{"compound": "Si–H bond scission by OH⁻(aq) in the SiGe model cluster Si(GeH₃)(SiH₃)₂–H", "system": "3 extra explicit H2O, [etchant] = 1 M, associative pathway", "method": "r2SCAN-D4/SMD//B3LYP-D4", "remark": "this method missed its lab check", "activation free energy at 25 °C (largest rise from the reactants or any earlier minimum) [kJ mol⁻¹]": 77.2, "log10 of the Eyring rate constant per bond (s⁻¹) at 25 °C and 1 M etchant": -0.7}
{"compound": "gas-phase dissociation SnMe(OMe)3 → Sn(OMe)3 + CH3", "method": "PBE0-D3(BJ)//ωB97X-D3(BJ)", "remark": "not checked against measurements", "bond dissociation energy at 0 K [eV]": 2.75}
{"compound": "gas-phase ion-pair formation e⁻ + TeHPh → TePh⁺ + H⁻ + e⁻", "method": "B2GP-PLYP-D3(BJ)//ωB97X-D3(BJ)", "remark": "not checked against measurements", "thermochemical threshold at 0 K [eV]": 9.93}
{"compound": "InAs", "system": "substitutional O on the As site, +1 charge state, 1 × 10²⁰ defects per cm³, excluding phonon scattering by free carriers", "method": "r2SCAN + T-matrix and Boltzmann transport", "remark": "this method missed its lab check on dopants that give free carriers; the defect's scattering is probably a little low; the host's gap nearly or wholly closes in this functional; rough, as an atom is too loosely held to be harmonic", "κ_lat(200 K) [W m⁻¹ K⁻¹]": 10.4, "κ_lat(400 K) [W m⁻¹ K⁻¹]": 6.65, "κ_lat(600 K) [W m⁻¹ K⁻¹]": 4.87}
{"compound": "supported Ru_4 cluster on bare NiAl(110)", "system": "minimum-energy surface-parallel geometry", "method": "r2SCAN+rVV10", "smallest Ru-Ru separation within the cluster [angstrom]": 2.38, "nearest-neighbour distance to surface Ni [angstrom]": 2.41, "net Bader charge of the cluster [e]": -2.08, "net spin magnetization of the cluster by Hirshfeld partitioning [μB]": 4.8, "cluster–substrate binding energy excluding the relaxation of the detached cluster (positive = bound) [eV]": 10.64}
{"compound": "gas-phase oxidative addition MoCp2 + SiH2Cl2 → Mo(SiH2Cl)Cp2Cl", "method": "ωB97M-V//ωB97X-D3(BJ)", "Eckart tunnelling factor for the highest-energy transition state of the triplet pathway at 100 °C": 1, "Eckart tunnelling factor for the highest-energy transition state of the triplet pathway at 200 °C": 1, "Eckart tunnelling factor for the highest-energy transition state of the triplet pathway at 300 °C": 1, "Eckart tunnelling factor for the highest-energy transition state of the triplet pathway at 400 °C": 1}
{"compound": "the aqueous cleavage of the Si-Sn bond of SiH3-SnH3 (a cluster model of SiGeSn) by HF2⁻", "system": "3 further explicit waters, etchant at 1 mol/L, associative path", "method": "ωB97M-V/SMD//B3LYP-D4", "remark": "this method missed its lab check", "electronic energy of the fourth transition state (hydrogen transfer) relative to the isolated reactants [kJ mol⁻¹]": -6.3, "E_elec(PC) rel. to isolated reactants [kJ mol⁻¹]": -107.0}
{"compound": "clean (110) surface of tungsten", "system": "reaction [C2H3O2]* + Mo(cht)(CO)3 → [C2H3O2]Mo(cht)(CO)2* + CO (Mo(cht)(CO)3 = tricarbonyl(cycloheptatriene)molybdenum) at a full inhibitor layer of acetic acid (bound by AcOH → C2H3O2* + ½ H2; 7.4 per nm²), less one molecule per cell,, lateral cell area: 1.48 nm²", "method": "r2SCAN+rVV10", "remark": "not checked against measurements", "reaction energy to the adsorbed products, relative to the separated reactants [eV]": 1.54, "ΔE_rxn (separated reactants → separated products) [eV]": 1.67}